Compound, Symmetry, System, Theory, Work function [eV], measured
Pb5Bi4, #12, (31-1) facet, r2SCAN+rVV10, 3.87, -
SrLaAl, #194, (10-12) facet, r2SCAN, 2.86, -
Y5Si4, #64, (001) facet, r2SCAN, 2.73, -
CaAu, #63, (010) facet, r2SCAN+rVV10, 2.76, -
LaNi2Rh3, #191, "(21-31) facet, treated as non-magnetic", r2SCAN, 4.09, -
HoB, #63, (010) facet, r2SCAN+rVV10, 3.62, -
B20 cobalt monosilicide, -, "(210) facet, treated as non-magnetic", PBEsol, 4.88, CoSi (P213): work function 4.87 eV (polycrystal)
CoNi3Ge8, #221, "(111) facet, treated as non-magnetic", RPBE, 4.31, -
LiIr4Al3, #139, (100) facet, r2SCAN, 4.82, -
Ti5Sb3, #193, (11-22) facet, r2SCAN, 3.90, -
Cs4Au, #65, (110) facet, r2SCAN+rVV10, 2.20, -
TaV2C2, #166, (0001) facet, r2SCAN, 4.46, -
Er2OsAl4Si2, #139, (001) facet, r2SCAN, 3.14, -
ThSc3As4, Cmmm, (201) surface, r2SCAN+rVV10, 3.63, -
Cr3Ni7, #12, (111) facet, r2SCAN, 4.01, -
Mg3Pd3Zn2, #71, (013) facet, r2SCAN, 3.34, -
Heusler Ni2ZrGa, #225, "(311) facet, treated as non-magnetic", r2SCAN, 4.20, -
CaNiAl9, #194, "(10-11) facet, treated as non-magnetic", r2SCAN, 4.17, -
Lu2GeTe, #166, (10-14) facet, r2SCAN+rVV10, 4.05, -
ordered Sc3.5In1.5N, #65, (010) facet, r2SCAN, 3.61, -
cerium tetraboride, #127, (111) facet, r2SCAN, 2.74, -
TbNi2Al, #194, "(10-13) facet, treated as non-magnetic", r2SCAN, 3.68, -
ZrPd2Si2, #139, (103) facet, r2SCAN, 4.42, -
Y2SnSb, #63, (111) facet, r2SCAN+rVV10, 3.95, -
WC-type chromium monocarbide, #187, "(11-21) facet, treated as non-magnetic", r2SCAN, 3.54, -
BiIn2Te3, #71, (010) facet, r2SCAN, 4.30, -
ThRu3Si2, P6/mmm, (10-11) surface, r2SCAN+rVV10, 4.42, -
Mo3Al2C, P4132, (310) surface, LDA, 4.57, -
LiRh2Si2, #127, (100) facet, PBEsol, 3.68, -
PrNiSn2, #63, "(001) facet, treated as non-magnetic", r2SCAN, 4.07, -
PuSb3, C2/m, (310) surface, r2SCAN, 4.18, -
Sr3CdO, #221, (211) facet, r2SCAN, 2.58, -